At the HSE06+D3(BJ) level, TaW₃Se₇Te (P3m1, #156) (remark: doubtful: it includes the strain energy of another functional's geometry) shows an E_form of -0.59 eV per atom.
According to SOGGA, Ti₃Co₂Cu (P4/mmm, #123) (remark: doubtful: it includes the strain energy of another functional's geometry) has an E_form of -0.29 eV per atom.
At the DFT (r2SCAN) level, Al5As3Sb2 (R3m) shows an E_form of -0.44 eV per atom.
According to DFT (r2SCAN), SnSi₈C (R3m, #160) (remark: doubtful: it includes the strain energy of another functional's geometry) has an E_form of 0.30 eV per atom.
According to PBEsol+D3(BJ), Ag₂HgSeI₂ (Cmc2₁, #36) (remark: doubtful: it includes the strain energy of another functional's geometry) has an E_form of -0.28 eV per atom.
According to hybrid DFT (HSE06), ScPtCu (I4mm, #107) (remark: doubtful: it includes the strain energy of another functional's geometry) has an E_form of -0.85 eV per atom.
At the hybrid DFT (HSE06) level, La₂Nb₂O₅S₂ (I4/mmm, #139) shows an E_form of -2.72 eV per atom.
According to r²SCAN+D3(BJ), Sc₃InGa₄O₁₂ (C2/m, #12) (remark: doubtful: it includes the strain energy of another functional's geometry) has an E_form of -2.75 eV per atom.
According to MACE-MPA-0 (machine-learned potential), YScGa2O6 (P-3) has an E_form of -2.87 eV per atom.
According to MACE-MPA-0+D3(BJ) (machine-learned potential), Hf₄TeSe₃H₄I₄ (R3m, #160) has an E_form of -1.09 eV per atom.
According to hybrid DFT (HSE06), LiCu₃ZrSe₄ (P4̄3m, #215) has an E_form of -0.91 eV per atom.
According to DFT (PBEsol), Ag₄SnSiS₂Te₄ (Cm, #8) has an E_form of -0.11 eV per atom.
According to hybrid DFT (HSE06), α-Zn3P2 (P42/nmc) (remark: doubtful: it includes the strain energy of another functional's geometry) has an E_form of -0.28 eV per atom. When it is measured, the formation enthalpy is -159.1 kJ/mol (298 K).
According to rVV10, Hf3PdNiCuAl3 (P-6) (remark: doubtful: it includes the strain energy of another functional's geometry) has an E_form of -0.56 eV per atom.
At the r²SCAN+rVV10 level, a sheet of Ge₂SnF₈ (C2/m, #12) (1L) shows an E_form of -2.39 eV per atom.
At the MACE-MPA-0 (machine-learned potential) level, Ni2Pd2Au3In2 (Cm) shows an E_form of -0.18 eV per atom.